DFT results

r2SCAN+rVV10 gives Nb4 adsorbed on single-layer 1T-HfS₂ (most stable of the structures adsorbed flat) (remark: the flat form isn't level) a minimum Nb–Nb distance within the cluster of 2.39 Å, a shortest adsorbate–S(surface) distance of 2.44 Å, a Σq_Bader over the cluster atoms of 2.35 e, a total Hirshfeld spin moment of the cluster of 0.0 Bohr magnetons and a cluster adhesion energy referenced to the unrelaxed gas-phase cluster in its supported shape (positive means bound) of 8.35 eV.
PBEsol gives Nb_4/RuAl(110) (clean surface) (most stable of the structures adsorbed flat) a minimum Nb–Nb distance within the cluster of 2.46 Å, a shortest adsorbate–Ru(surface) distance of 2.32 Å, a Σq_Bader over the cluster atoms of 1.09 e, a total Hirshfeld spin moment of the cluster of 0.0 Bohr magnetons and a cluster adhesion energy referenced to the unrelaxed gas-phase cluster in its supported shape (positive means bound) of 17.88 eV.
r2SCAN+rVV10 predicts that Nb_2 cluster on α-cristobalite SiO₂(101) with 4.9 single silanols per nm² (most stable of the structures adsorbed flat) has a minimum Nb–Nb distance within the cluster of 2.21 Å, a shortest adsorbate–O(surface) distance of 2.16 Å, a Σq_Bader over the cluster atoms of 0.92 e, a total Hirshfeld spin moment of the cluster of 1.6 Bohr magnetons and a cluster adhesion energy referenced to the unrelaxed gas-phase cluster in its supported shape (positive means bound) of 1.93 eV.
r2SCAN+rVV10 predicts that a 6-atom Nb cluster on monolayer 1T-PtSe2 (lowest flat-lying form) (remark: the flat form isn't level) has a minimum Nb–Nb distance within the cluster of 2.41 Å, a shortest adsorbate–Se(surface) distance of 2.43 Å, a Σq_Bader over the cluster atoms of 2.95 e, a total Hirshfeld spin moment of the cluster of 0.8 Bohr magnetons and a cluster adhesion energy referenced to the unrelaxed gas-phase cluster in its supported shape (positive means bound) of 9.33 eV.
r2SCAN+rVV10 predicts that Nb_3 cluster on TiN(111) with NH at 100% of the next-layer N sites (most stable of the structures adsorbed flat) (remark: an idealized termination) has a minimum Nb–Nb distance within the cluster of 2.79 Å, a shortest adsorbate–N(surface) distance of 2.06 Å, a Σq_Bader over the cluster atoms of 2.81 e, a total Hirshfeld spin moment of the cluster of 0.0 Bohr magnetons and a cluster adhesion energy referenced to the unrelaxed gas-phase cluster in its supported shape (positive means bound) of 9.18 eV.
r2SCAN+rVV10 gives a 4-atom Nb cluster on Al(111) (lowest flat-lying form) a minimum Nb–Nb distance within the cluster of 2.31 Å, a shortest adsorbate–Al(surface) distance of 2.61 Å, a total Hirshfeld spin moment of the cluster of 0.4 Bohr magnetons and a cluster adhesion energy referenced to the unrelaxed gas-phase cluster in its supported shape (positive means bound) of 9.94 eV.
r2SCAN+rVV10 gives a 6-atom Nb cluster on bare Ge(100), with buckled dimers (p(2×2)) (lowest flat-lying form) (remark: an atom lies within the surface; the flat form isn't level) a minimum Nb–Nb distance within the cluster of 2.25 Å, a shortest adsorbate–Ge(surface) distance of 2.57 Å, a Σq_Bader over the cluster atoms of 2.97 e, a total Hirshfeld spin moment of the cluster of 0.0 Bohr magnetons and a cluster adhesion energy referenced to the unrelaxed gas-phase cluster in its supported shape (positive means bound) of 16.15 eV.